Task: estimate the r2SCAN+rVV10 result for a free-standing (010) film of 6 cation layers cut from monoclinic (P21/c) HfO2 (at +3% biaxial strain, bare) (remark: not checked against measurements).
Answer: normal stress along the film's 5.24 Å in-plane cell edge for bulk material under identical strain (compression negative) 9.45 GPa, σ_22 for bulk material strained to match the film (axis 2 in-plane and perpendicular to the 5.24 Å cell edge, tension positive) 7.59 GPa, unsigned in-plane shear stress of the strain-matched bulk in the direction of the 5.24 Å cell edge 1.23 GPa, tensile surface stress along the 5.24 Å in-plane lattice vector (compression negative) 2.72 N/m, τ_⊥ (surface stress normal to the 5.24 Å cell edge, tension positive) 9.04 N/m and magnitude of the surface stress f_xy (x along the 5.24 Å cell edge) 0.23 N/m